Calculated properties

compound  space group  case  theory  remark  result
Zn$_{12}$CaLi  Fm$\bar{3}$c  -  LDA  -  bulk modulus K 94 GPa
Ni$_4$BaF$_{12}$  Im$\bar{3}$  -  r2SCAN  -  volumetric mass density 4.42 g/cc; energy relative to competing phases 89 meV per atom; cohesion energy 4.25 eV per atom; density of states at the Fermi energy 0.17 per eV per atom
TaHf$_3$Sc$_8$N$_{12}$  C2  -  r2SCAN  -  E$_f$ -2.10 eV per atom
TlMg2SbO6  R3  gap: HSE06  the Bethe-Salpeter equation (on r2SCAN's bands, from HSE06's gap)  -  first bright exciton energy (based on the HSE06 gap) 2.94 eV
VSi2  Ccce  spin-orbit: if heavy  isotropic Eliashberg theory in r2SCAN  -  isotropic Eliashberg T$_c$ (r2SCAN, SOC-corrected where applicable) 0.4 K
Ti$_3$AlN$_4$  Pm$\bar{3}$m  -  r2SCAN with the coupling to phonons  -  r2SCAN electronic specific heat coefficient γ, including any spin-orbit correction 12.12 mJ/(mol K²)
ZrSb4O8  P-4b2  -  r2SCAN+rVV10  -  total magnetic moment per atom 0.00 μB per atom
Cu$_2$F  R$\bar{3}$m  -  optB86b-vdW  -  volumetric mass density 7.43 g/cc; energy relative to competing phases 115 meV per atom; density of states at the Fermi energy 0.16 per eV per atom
SnRb$_2$Te$_4$  P2$_1$/c  (100)-oriented surface  r2SCAN+rVV10  -  surface energy σ 0.22 J/m2
InNaTe$_2$  R$\bar{3}$m  -  HSE06  -  E$_f$ -0.65 eV per atom
Mg$_2$As$_2$Te$_2$Se$_3$  P$\bar{3}$m1  temperature: 600, carriers: electrons, doping: 19  AMSET, without screening, in r2SCAN with spin-orbit coupling  -  AMSET-calculated electron mobility μ$_e$ at 600 K 35 cm²/Vs; S (AMSET, n$_e$ = 10¹⁹ cm⁻³, T = 600 K) -345 μV/K; AMSET-calculated power factor (PF) at 600 K, maximised over electron concentration 20.8 μW/(cm K²)
V$_4$CaO$_{11}$  Cmcm  (011)-oriented surface  r2SCAN  -  surface energy σ 0.46 J/m2
RuSi$_2$  P4/mmm  -  r2SCAN  -  volumetric mass density 6.10 g/cc; energy relative to competing phases 157 meV per atom; cohesion energy 5.62 eV per atom; density of states at the Fermi energy 0.25 per eV per atom
Ni$_2$Sr$_3$O$_6$  R$\bar{3}$c  temperature: 300  Boltzmann equation in PET-OMat, on a structure that the potential relaxed and DFT didn't  without scattering by spins  orientationally averaged κ$_{ph}$ at T = 300 K from the BTE with MLIP force constants 3.82 W/(m K); κ$_L$ along the highest-κ$_L$ direction (BTE, MLIP, 300 K) 4.27 W/(m K); Boltzmann-transport lattice thermal conductivity κ$_l$ along the poorest-conducting direction at 300 K from a machine-learned force field 3.59 W/(m K); ratio of κ$_L$ along the most conductive direction to that along the least conductive at 300 K (Boltzmann transport, ML interatomic potential) 1.19; MLIP-BTE average κ$_{lat}$ at 300 K with no isotope scattering 3.83 W/(m K); 300 K lattice thermal conductivity (LTC) along a from the Peierls–Boltzmann equation using a machine-learned potential 3.59 W/(m K)
InSi$_2$P  P2$_1$/m  -  r2SCAN+rVV10  -  calculated band gap E$_g$ 0.86 eV
ordered Hf$_2$Ni$_2$GaSb$_{0.5}$As$_{0.5}$  I$\bar{4}$2m  -  r2SCAN  -  G-modulus 86 GPa; modulus of elasticity 216 GPa